{"formula": "NiAl", "sg": "Pm-3m", "case": "Hf on Ni's site", "xc": "optB86b-vdW on r2SCAN geometries", "remark": "not checked against measurements", "defect formation energy of dissolved Hf, chemical potentials fixed by bulk Hf and bulk Ni [eV]": 2.73}
{"formula": "bare RuAl(110) surface", "case": "C atom (bonded to 3 H and C; C-C 1.53 Å; one of 2 alike) of intact adsorbed GaEt3, θ = 1.00 nm⁻²", "xc": "r2SCAN on r2SCAN+rVV10 geometries", "remark": "partly dissociated, with a bond stretched by over 18%; at best metastable, as a reacted form is lower", "initial-state Bader charge of C (no core hole) [e]": 0.07, "q_Bader(C) with the core hole (hole charge included) [e]": -1.08, "number of electrons gained by the adsorbate on core-hole formation from Bader analysis, which overestimates the charge transfer": 0.52, "spread of the C 1s initial-state shifts across like atoms (highest minus lowest) [eV]": 0.27}
{"formula": "*CH3CH2CHC → *CH3CHCHC + *H over Co(0001)", "xc": "optB88-vdW//rev-vdW-DF2", "remark": "the same calculation in rev-vdW-DF2 missed its lab check", "activation energy from the adsorbed reactant [eV]": 0.88}
{"formula": "bare NiSi(010), in the setting Pnma, whose b is the shortest axis", "case": "RuO4 adsorbed, 1.13 nm² cell", "xc": "transition-state theory on r2SCAN+rVV10", "remark": "not checked against measurements; the adsorbed molecule has a nearly broken bond; the slab has a lower form", "Arrhenius activation energy of molecular desorption at 250 °C [eV]": 7.70, "log10 of the frequency factor for molecular desorption in s⁻¹ at 250 °C": 17.7, "log10 of the first-order rate constant for molecular desorption in s⁻¹ at 150 °C": -74.0, "log10 of the first-order rate constant for molecular desorption in s⁻¹ at 250 °C": -56.4, "log10 of the first-order rate constant for molecular desorption in s⁻¹ at 350 °C": -44.6, "log10 of the first-order rate constant for molecular desorption in s⁻¹ at 450 °C": -36.0}
{"formula": "amorphous SiO2 with 1.4 free OH per nm²", "case": "etch step (*O)2SiF2 + HF(g) + HF(g) → (*O)SiF3 + *OH + HF(g) (HF breaking the Si-O back bond, with a second HF as the proton's relay; once the site has reacted with 1 HF), at the Si that starts bonded to F at 1.58, F at 1.58, O at 1.59 and O at 1.60 Å, whose 1.60 Å bond breaks, 1.45 nm² cell", "xc": "HSE06-D3(BJ)//r2SCAN+rVV10", "remark": "not checked against measurements; a lower adsorbed state, with the proton already passed, may exist; one patch of a glass that a learned potential made; one site of one small amorphous model; the surface is metastable, as it has a lower form", "coadsorption energy E_coads of both reactant molecules (negative = bound) [eV]": -0.84}
{"formula": "hydroxylated monoclinic HfO2(-111) surface bearing 2.3 terminal OH/nm² and 2.3 bridging OH/nm², after 1.5 OH/nm² were substituted by Cl", "case": "1.31 nm² surface cell", "xc": "r2SCAN+rVV10", "E_v of the slab relative to E_vac [eV]": -6.96, "E_CBM − E_vac of the slab [eV]": -2.22}
{"formula": "a-InGaZnO4 (cooling rate 270 K/ps)", "case": "H atom (of a hydroxyl; nearest O at 0.967 and 2.45 Å; its O has Ga at 1.94 Å (which has 5 O), Zn at 2.05 Å (5 O)) at interstitial H (charge -1; as a hydroxyl; nearest metals Zn at 2.4 Å, Ga at 2.4 Å, Ga at 2.8 Å, Ga at 3.4 Å and Ga at 3.6 Å)", "xc": "DFT-r2SCAN", "remark": "such values missed their lab check, which had only other elements; a learned potential made the glass; metals trap two of the electrons, and in HSE06 such forms are almost never as stable as charge +1; includes a lasting rearrangement of the glass", "²H quadrupolar coupling constant (C_Q) [MHz]": 0.299, "quadrupolar asymmetry": 0.05}
{"formula": "2H-aluminum nitride", "case": "C_N–v_Al complex, most stable geometry for each charge state", "xc": "DFT-HSE06", "remark": "the pair may not be bound; its two charges lie on unlike sites or axes; not checked against measurements", "defect level E(-2/-3) − E_v, hydrostatic strain with ΔV/V₀ = -1.5% [eV]": 3.242, "defect level E(-2/-3) − E_v, hydrostatic strain with ΔV/V₀ = +1.5% [eV]": 3.118, "ε(-2/-3) − E_VBM at -2% biaxial (001) strain [eV]": 3.233, "ε(-2/-3) − E_VBM at +2% biaxial (001) strain [eV]": 3.051, "(-2/-3) charge transition level above the VBM at -1% strain under uniaxial stress along [100], most favorable defect orientation [eV]": 3.182, "(-2/-3) charge transition level above the VBM at +1% strain under uniaxial stress along [100], most favorable defect orientation [eV]": 3.125}
{"formula": "HfCp2Cl2 adsorbed on bare θ-TaN(0001), ending in Ta", "case": "undissociated, 1.12 molecules/nm²", "xc": "r2SCAN+rVV10", "remark": "this method missed its lab check; partly dissociated, with a bond stretched by over 18%; the surface is metastable, as it has a lower form; at best metastable, as a reacted form is lower in r2SCAN+rVV10", "adsorption energy (negative if bound) [eV]": -3.36}
{"formula": "molybdenite (molybdenum disulfide)", "sg": "P63/mmc", "case": "C_S–Cl_S complex, 2H, expt. lattice, q = -1, defect point group C_3v", "xc": "DFT-r2SCAN", "⟨d(C–Mo)⟩ over 3 Mo neighbors of the defect C [angstrom]": 1.993, "total spin moment m_spin [Bohr magnetons]": 0}
{"formula": "substitutional Ge at a site 4.4 Å below the Mo(110) surface", "xc": "RPBE on rescaled rev-vdW-DF2 geometries", "remark": "the same calculation in rev-vdW-DF2 missed its lab check on pure metals", "E_sub (Ge replacing Mo, solid Ge and Mo as references) [eV]": 0.11}
{"formula": "the Si-terminated fluorite CoSi2(111) / 8.2 N atoms per nm² / Si-terminated fluorite CoSi2(111) junction", "case": "listed from the bottom up, close-packed rows parallel, the two leads twinned", "xc": "DFT-PBEsol", "remark": "the same calculation in r2SCAN missed its lab check; an idealized interface; a lower structure may exist", "smallest work of separation among the possible fracture planes [J m-2]": 2.24}
{"formula": "Ge(100)-(2×1), with one H on each dimer atom", "case": "etch step (*Ge)2(*GeH)GeH + H2O(g) + H2O(g) → (*Ge)2(*GeH)Ge(OH) + H2(g) + H2O(g) (H2O replacing H, with a second H2O as the proton's relay), 1.28 nm² cell", "xc": "r2SCAN+rVV10", "remark": "this method missed its lab check on barriers", "E_a (from the adsorbed state) [eV]": 1.64, "TS energy relative to isolated reactants [eV]": 0.96, "backward activation energy E_a,b (adsorbed products as reference) [eV]": 1.54, "overall barrier height (greatest energy of any state above any preceding one, desorption steps included) [eV]": 1.64}
{"formula": "dissociative (e,2e) ionization of gas-phase GeF(OH)2 to OH⁺ and neutral GeF(OH)", "xc": "PBE0-D3(BJ)//ωB97X-D3(BJ)", "remark": "not checked against measurements", "E_th (thermochemical, 0 K) [eV]": 14.94}
{"formula": "baddeleyite (zirconia)", "case": "point defect v_Zr, total magnetic moment 1 μB for q = -3 and 0 μB for q = -4", "xc": "HISS", "remark": "one charge is never the lowest (negative U); the host also self-traps holes; such barriers missed their lab check, and real ones can be far lower", "Marcus barrier for hole capture in charge state -4 [eV]": 0.06}
{"formula": "wurtzite GaN(0001) sandwiched between short-circuited Ti(0001) electrodes", "case": "8 cation planes thick, hcp Ti strained to fit the film, single domain", "xc": "r2SCAN+rVV10", "remark": "not checked against measurements; an electrode reconstructed; an interface reacted; carriers spilled into the film in r2SCAN+rVV10, so barriers and fields reflect a pinned band edge, not the interface", "out-of-plane E-field in the film (negative if depolarizing) [MV/cm]": 7.2}